hydroxylated monoclinic HfO2(-111), with 2.3 terminal OH and 2.3 bridging OH per nm², band of the Hf-O stretch of OH bonded to two Hf (one mode per cell) at the reacting site before the step O-MoF5* + H2O → O-MoF4(OH)* + HF (earlier: MoF6 binds at O-H and loses F as HF), 1.3 nm² cell by rev-vdW-DF2 (remark: not checked against measurements; other bonds also changed, which the equation doesn't show; less sure, as it couples to atoms that were held) => infrared intensity (per cell, field normal to the surface) 0.5 km/mol
wurtzite GaN (space group P63mc), Be on Ga's site next to a vacancy of Ga, net spin 2 μB at charge -2 and 1 μB at charge -3 by DD-r²SCAN + one-dimensional multiphonon theory with HSE06 coupling (remark: the pair isn't bound at some charges; such values missed their lab check badly, and real capture can be far faster) => direct multiphonon capture cross-section at 300 K (electron capture at charge -2) 2.8e-21 cm²
alpha-aluminum oxide (space group No. 167), point defect C_Al, net spin 0 μB at charge -1 and 1 μB at charge -2, in a metastable form at charge -1 by DD-r²SCAN (remark: it has rearranged away from the named sites; one charge is never the lowest (negative U); such values missed their lab check) => vertical emission energy if radiative (electron capture at charge -1) 1.28 eV, vertical photoionization energy (electron release from charge -2) 6.40 eV, vertical emission energy if radiative (hole capture at charge -2) 3.75 eV, vertical photoionization energy (hole release from charge -1) 8.87 eV
4H-silicon carbide (space group No. 186), As_Si–B_C, 4H polytype, charge +1, spin 1/2, on the quasi-cubic site of C and the quasi-cubic site of Si, about C1 symmetry, nucleus: Si with 4 C at 1.88 to 1.90 Å, 4.75 Å from the atom with the most spin by DD-PBE0 on HSE06 geometries (remark: probably depends on the cell's size) => net spin on the atom (in its Voronoi cell) 0.011 electrons